Simulation summary

SrCaFe4Ge4 [Cmmm]; DFT (PBEsol); density of states within about 0.2 eV of the Fermi level 0.882 states/eV per atom; spin polarisation near the Fermi level -60.56 %; shear modulus (Hill average) 50.05 GPa; Young's modulus (Hill average) 128.4 GPa; largest spin moment on one atom 1.104 μB; Poisson's ratio (Hill average) 0.283
PbFCl-type ZrOS; DFT (PBEsol); lowest optical phonon at the zone centre (negative if imaginary) 168.9 cm⁻¹; mean lattice thermal conductivity at 300 K 18.90 W/(m K); lattice thermal conductivity across the c axis at 300 K 21.38 W/(m K); lattice thermal conductivity along the c axis at 300 K 13.93 W/(m K); mean lattice thermal conductivity at 300 K with a single isotope of each element 19.54 W/(m K)
KN3 [R-3m]; SG4; lowest optical phonon at the zone centre (negative if imaginary) 120.8 cm⁻¹
VZr2Se2S4 [C2/m]; rVV10; density of states within about 0.4 eV of the Fermi level 0.465 states/eV per atom; spin polarisation near the Fermi level 78.48 %; shear modulus (Hill average) 21.95 GPa; Young's modulus (Hill average) 55.34 GPa; highest zone-centre vibration of the computed cell 312.3 cm⁻¹; largest spin moment on one atom 1.102 μB